{"compound": "In7AlPAs7", "space_group": "Pmm2", "system": "neutral V_{As} (site 2 of 7), 32-atom simulation cell, with respect to the elemental phases", "method": "MS1", "remark": "doubtful: it includes the strain energy of another functional's geometry", "defect formation enthalpy ΔH_f [eV]": 2.13}
{"compound": "Mg2YPd3", "space_group": "P4/mmm", "system": "La_{Y}, 1-in-4 replacement", "method": "r²SCAN", "mean density of states in a window of roughly ±0.4 eV centred on E_F [states/eV per atom]": 0.424}
{"compound": "Li2Mg2BiAs", "space_group": "P-4m2", "method": "EV93", "remark": "doubtful", "average high-frequency dielectric constant": 9.681, "directionally averaged long-wavelength refractive index": 3.111}
{"compound": "ZrTiN", "space_group": "C2/m", "system": "(010) surface, slab thickness = 9.5 Å", "method": "HSE", "remark": "doubtful: it includes the strain energy of another functional's geometry", "surface energy γ [J/m^2]": 2.33}
{"compound": "KRb3Cu2Au2Cl4Br8", "space_group": "P-4m2", "method": "TASK", "theoretical bandgap [eV]": 0.60}
{"compound": "Ag5Cu", "system": "slab cut parallel to the (010) plane, ~8 Å slab cut parallel to {11-20} of the hexagonal parent structure, with Au occupying the outermost Ag sites", "method": "r²SCAN", "WF [eV]": 4.88}
{"compound": "PtCu2Al", "space_group": "C2/m", "system": "neutral Cu_{Pt}, 36-atom simulation cell, with respect to the elemental phases", "method": "DFT-LDA", "remark": "doubtful: it includes the strain energy of another functional's geometry", "defect formation enthalpy ΔH_f [eV]": 1.23}
{"compound": "HgZnSe2", "space_group": "Pna2_1", "method": "MACE-MPA-0 (machine-learned potential)", "bulk modulus [GPa]": 48}
{"compound": "Cd2Hg3S3Se2", "space_group": "Imm2", "system": "neutral Hg vacancy (site 3 of 3), 30-atom cell, from the pure elements", "method": "PET-OMAD-S (machine-learned potential)", "defect formation enthalpy ΔH_f [eV]": 2.42}
{"compound": "MoPt2", "space_group": "Cmcm", "system": "neutral O_{i}, calculated in a cell of 36 atoms", "method": "r²SCAN", "mean density of states in a window of roughly ±0.4 eV centred on E_F [states/eV per atom]": 0.559}
{"compound": "Rb2CdF4", "space_group": "I4/mmm", "system": "(001) surface, slab thickness = 13.8 Å", "method": "PBEsol+D3", "ionisation energy [eV]": 5.60}
{"compound": "TiMoGe4", "space_group": "C2/m", "system": "neutral V_{Ge} (next to 5 Ge, 3 Mo and 2 Ti), calculated in a cell of 36 atoms", "method": "r²SCAN", "average outward breathing displacement of the defect's nearest neighbours [angstrom]": -0.047, "maximum atomic displacement in the host lattice [angstrom]": 0.282}
{"compound": "BaSbGaS4", "space_group": "P2_1/m", "system": "neutral V_{S} (site 2 of 3), 28-atom simulation cell, with respect to the elemental phases", "method": "HSE", "remark": "doubtful: it includes the strain energy of another functional's geometry", "defect formation enthalpy ΔH_f [eV]": 1.82}
{"compound": "Ce4N2Se3", "space_group": "C2/c", "method": "r²SCAN", "remark": "doubtful: it includes the strain energy of another functional's geometry", "formation energy from the elements [eV atom⁻¹]": -2.06}
{"compound": "HfZr2Ga2", "space_group": "P4/mbm", "system": "Zn_{Ga}, 1-in-12 replacement", "method": "GGA-PBEsol", "ΔE_sub [eV]": 1.11}
{"compound": "MgCdZn2O4", "space_group": "Pmm2", "system": "neutral V_{Mg}, 32-atom simulation cell, with respect to the elemental phases", "method": "HSE", "remark": "doubtful: it includes the strain energy of another functional's geometry", "defect formation enthalpy ΔH_f [eV]": 9.43}